Computed values

Hf₅Ga in Cmmm, (010) surface, thickness t = 19.6 Å; r2SCAN meta-GGA; workfunction 4.15 eV
TiTa₆W₅ in Immm, (001) surface, thickness t = 13.6 Å; r2SCAN meta-GGA; workfunction 4.85 eV
BaAlSnH, (112̄0) surface slab, approximately 11 Å thick, indexed in the ordered unit cell, with F on the outermost H sites; WC; conduction band minimum below the vacuum level 3.22 eV
BaZnGa in P6₃/mmc, (112̄0) surface, thickness t = 8.7 Å; rev-vdW-DF2; DOS within ~0.2 eV of EF 1.070 states/eV per atom
HfNb₆Mo₂, (001) surface slab, approximately 9 Å thick, indexed in the ordered unit cell, with V on the outermost Nb sites; r2SCAN meta-GGA; calculated band gap Eg 0.00 eV
RbY2TlS4 in P-6m2; r2SCAN meta-GGA; electron band mass 0.85 m0
AgCuZn₂ in I4̄m2, (100) surface, thickness t = 5.6 Å; SCAN+rVV10 (remark: doubtful: it includes the strain energy of another functional's geometry); E_surf 1.45 J m-2
Ga8Sn in I4/mmm, (101) surface, 8.0 Å film; rVV10 (remark: doubtful: it includes the strain energy of another functional's geometry); E_surf 0.53 J m-2
Nb₂O₃ in R3̄; HSE06 hybrid DFT; mean atomic volume 13.5 Å³/atom
Zn₂SeMoO₇ in P2₁, N-for-O substitution (site 6 of 7), 1 out of 28; r2SCAN meta-GGA; total magnetization of the cell 1 μ_B; largest atomic spin magnetic moment 0.626 μ_B
Nb₃Cu₂ in I4/mmm, W-for-Nb substitution (next to 2 Cu and 12 Nb), 1 out of 15; MACE-MPA-0 (machine-learned potential); substitutional energy -0.11 eV
CoPt₃Ni₄ in C2; PBEsol+DMFT; maximum PM-phase persistent d-shell moment 1.525 μ_B; maximum equal-time d-shell moment 1.871 μ_B; QP mass enhancement 2.615
HfSn₃O₈ in Cm, neutral Sn vacancy (site 3 of 3), cell size N_atoms = 36; GW (G0W0@HSE06); calculated largest energy gap near the Fermi level 2.730 eV; calculated E_gap (HOMO-LUMO) 2.730 eV
Sn₂SSe in Pmc2₁, nanosheet, 3L; DFT-LDA; cleavage energy Ecl 0.44 J m-2
SrBeAsH in P3m1, (112̄0) surface, thickness t = 4.0 Å; r2SCAN+D3(BJ); ionization potential (IP) 4.26 eV
ScNi₄Zn in F4̄3m, neutral Zn antisite on the Ni site, 24-atom supercell, referenced to the pure elements; DFT-LDA (remark: doubtful: it includes the strain energy of another functional's geometry); defect formation energy -0.06 eV
Ca₂SnO₄ in Pbam, Y-for-Ca substitution, 1 out of 8; r2SCAN+rVV10+SOC; calculated largest energy gap near the Fermi level 3.227 eV; calculated E_gap (HOMO-LUMO) 0.000 eV [experimental value: undoped Ca2SnO4 (Pbam): band gap = 5.05 eV]
CrRh in P4/mmm, Pd-for-Rh substitution, 1 out of 16; HSE03; DOS within ~0.4 eV of EF 0.610 states/eV per atom
Sn₄As₃S in Cmmm, neutral Sn antisite on the As site (site 1 of 2), 32-atom supercell, referenced to the pure elements; HSE06 hybrid DFT (remark: doubtful: it includes the strain energy of another functional's geometry); defect formation energy 0.89 eV
LaVO₄ in I4₁/a, (001) surface, thickness t = 5.9 Å; WC; conduction band minimum below the vacuum level 3.23 eV
Co₄Pt in I4/m; DFT (PBEsol); DOS within ~0.2 eV of EF 1.090 states/eV per atom; spin polarization around the Fermi energy -68.47 %; G_VRH 105.0 GPa; Young's modulus E in the Hill approximation 275.6 GPa; elastic stiffness constant C11 354.6 GPa; elastic stiffness constant C12 175.8 GPa
MoCoGa in F4̄3m, (110) surface, thickness t = 11.8 Å; r2SCAN meta-GGA; E_surf 2.72 J m-2
V4Co2Ni3 in Fmm2; r2SCAN meta-GGA; calculated band gap Eg 0.00 eV
Ca2HfO4 in Pbam; GW (G0W0@r2SCAN); calculated Eg^dir 5.823 eV